CaSe₂Sn (C2/m) by r2SCAN -> calculated bandgap 0.00 eV
N₃NbTaV (Amm2) by HSE06 (remark: doubtful: it includes the strain energy of another functional's geometry) -> formation energy from the elements -1.24 eV atom⁻¹
AuTiZr₂ (P4₂/mmc) by r2SCAN -> formation energy from the elements -0.34 eV atom⁻¹
AlAs₂B (P4̄m2), (001) in-plane biaxial strain of +1.5% by r²SCAN+D3(BJ) -> energy relative to the unstrained structure 4.460 meV per atom, average of the two in-plane principal stresses (tension taken as positive) 2.643 GPa
hcp Mg, -2.4% uniaxial deformation along [112̄0] by WC -> N(E) within ~0.2 eV of EF 0.402 states/eV per atom, average vF 9.306 10⁵ m/s, isotropically averaged Drude plasma energy 7.785 eV, orientation-averaged ρλ product 9.503 10⁻¹⁶ Ω m², energy relative to the unstrained structure 2.204 meV per atom, σ_uniaxial (tensile > 0) -1.393 GPa
BeS₂SeZn₂ (P3m1) by HSE06 -> atomic volume 19.1 Å^3/atom
AlB (R3̄m) by LDA -> atomic volume 10.3 Å^3/atom
O₁₁Sb₂Ti₄ (C2/m) by SevenNet-0+D3(BJ) (machine-learned potential) -> maximum zone-centre vibrational frequency of the computational cell 844.8 cm^-1
Ba₂MgSr (F4̄3m) by PBEsol (remark: doubtful) -> N(E) within ~0.2 eV of EF 1.149 states/eV per atom, average vF 2.445 10⁵ m/s
Al₂Mg₂NiPd₃ (I4mm) by PBEsol -> longitudinal sound velocity vl (polycrystalline) 5.098 km/s, polycrystalline shear wave velocity 2.468 km/s, Debye temperature ΘD from the average sound velocity 339.7 K
CdMgS₃Zn (R3m), +2% uniaxial deformation along [112̄0] by SevenNet-0 (machine-learned potential) -> energy relative to the unstrained structure 1.564 meV per atom, σ_uniaxial (tensile > 0) 1.078 GPa
LT-GePtTi, at 15 gigapascals by SCAN -> atomic volume 15.9 Å^3/atom